[HSE06 on r2SCAN geometries] amorphous multicomponent oxide with In, Ga and Zn cations in a mole ratio of 5:1:6, O atom (bonded to 2 In and 3 Zn; 2.76 Å from the defect) at an O vacancy holding one H (charge -1; as H on metal; the missing O was bonded to 1 In and 2 Zn; nearest metals Zn at 1.9 Å, Zn at 2.0 Å, In at 2.4 Å, In at 2.7 Å and Zn at 2.8 Å) (remark: such values missed their lab check; a learned potential made the glass; metals trap two of the electrons, and in HSE06 such forms are almost never as stable as charge +1): C_Q (e²qQ/h) of ¹⁷O = 2.95 MHz
[r²SCAN] AlTa2C in #194, boron trapped by the tantalum vacancy, B next to 2 Al and 4 Ta, one Al atom moved from its own site to a site of Ta (remark: rough, from a coarse k-mesh): Ω_rel = -7.9 Å³
[RPBE//rev-vdW-DF2] the reaction CH3CH2I* → C2H5* + I* on Mo(110) precovered with 1.1 PhMe per nm², 1.75 nm² cell (remark: any barrier to entering the layer is left out; further bonds break past the saddle): transition-state energy relative to the gas-phase reactant = -0.18 eV
[RPBE on r2SCAN+rVV10 geometries] one Zr atom on suspended single-layer h-BN with a 21.8° tilt GB made of 5-7 rings, N-N bonded (remark: not checked against measurements; a trap on the path costs more to leave; from below, a trap on the path costs more to leave; the highest hop lies on one face, not in the crossing; assumes that the spin changes freely): through-sheet diffusion barrier from above, starting at the landing site = 0.56 eV, through-layer migration barrier for an atom landing on the lower face, relative to its landing site = 0.65 eV
[rev-vdW-DF2] Ru(0001) (clean), band of the skeletal bend at Ru bonded to C and 9 Ru (mixed with the skeletal bend at CH2 bonded to C and three Ru; antisymmetric Ru-C stretch of CH2 bonded to C and three Ru; 2 modes per cell) at the reacting site after the step ZnEt* → Zn* + Et* (earlier: ZnEt2 dissociates at its bond to Et), 1.0 nm² cell (remark: such values missed their lab check in r2SCAN+rVV10; the product may have lower forms): intensity-weighted ⟨ν̃_harm⟩ = 311 1/cm
[DD-PBE0 on HSE06 geometries] wurtzite aluminum nitride, titanium-hafnium pair (Ti_Al–Hf_Al), charge +1, spin 1/2, about Cs symmetry, nucleus: Al with 4 N at 1.87 to 1.90 Å, 3.17 Å from the atom with the most spin, mean of 2 alike: aluminum-27 nuclear quadrupole coupling eQV_zz/h = 2.11 MHz, spin density integrated over the atom's Voronoi cell = 0.003 electrons
[PBE0-D3(BJ)//ωB97X-D3(BJ)] gas-phase dissociation MoO2(NH2)(iPr-amd) → MoO2(iPr-amd) + NH2, iPr-amd: N,N'-diisopropylacetamidinato (remark: not checked against measurements): bond dissociation energy at 0 K = 2.70 eV
[r²SCAN] amorphous multicomponent oxide with In, Ga and Zn cations in a mole ratio of 3:2:1, 17 O atoms (those within 4 Å of the defect) at an O vacancy holding one H (charge -1; as H on metal; the missing O was bonded to 1 In, 2 Ga and 1 Zn; nearest metals Ga at 1.8 Å, In at 1.9 Å, Ga at 2.3 Å, Zn at 2.3 Å and Ga at 3.5 Å) (remark: not checked against measurements; a learned potential made the glass; metals trap two of the electrons, and in HSE06 such forms are almost never as stable as charge +1; without the cell's charged background, about 0.2 eV higher per unit of positive charge): initial-state contribution to the mean oxygen 1s binding-energy shift from the same atoms in the absence of the defect = -0.03 eV
[r2SCAN+rVV10] polar orthorhombic (Pca21) ZrO2 with Ba on 6.25% of the cation sites and compensating vacancies on 3.12% of the O sites, clamped to the polar phase's (111) plane at +2% biaxial strain, in its own lowest orientation, one quasi-random Zr30Ba2O62 cell (remark: not checked against measurements; the polar phase is strongly distorted; the best-oriented polar phase is strongly distorted): energy difference from the polar Pca2_1 film, E − E_film(Pca2_1) = 0.0 meV per formula unit
[r2SCAN+rVV10] densified vitreous SiO2, reaction Si-O + NH3 → Si-NH2 + H-O of one molecule with one Si-O bond, at one 1.61 Å bond picked as typical, with the attacked Si bonded to 4 O, and the leaving O to 2 Si at an angle of 148° to the bond (remark: this method missed its lab check on reaction energies; the glass is a bond-switching model; other bonds change too): overall reaction energy from the free gas molecule and guest-free glass to the product (negative if downhill) = 1.31 eV
[harmonic transition-state theory on rev-vdW-DF2] SiCl2OC(CH3)(CHC(CH3)(O))(a) → SiClOC(CH3)(CHC(CH3)(O))(a) + Cl(a) over ScSi(010) (Sc/Si-terminated, axes c < a < b) (remark: this method missed its lab check on barriers): log10 of the forward rate constant in s⁻¹ at 200 °C = 11.8, log10 of the forward rate constant in s⁻¹ at 300 °C = 12.0, log10 of the forward rate constant in s⁻¹ at 400 °C = 12.2, 300 °C reverse rate constant per site at unit coverages, log10(k/s⁻¹) = 1.9
[r2SCAN-D4//ωB97X-D3(BJ)] an intermediate of the gas-phase ligand exchange Rh(acac)(cod) + SiH2Cl2 → RhH(cod) + SiHCl2OC(CH3)(CHC(CH3)(O)), singlet, whose only reacting bonds are the old Rh-O and the new Rh-H, off the path; acac: acetylacetonate, cod: 1,5-cyclooctadiene (remark: not checked against measurements): H_rel (298 K, separated reactants as zero) = -30.7 kJ/mol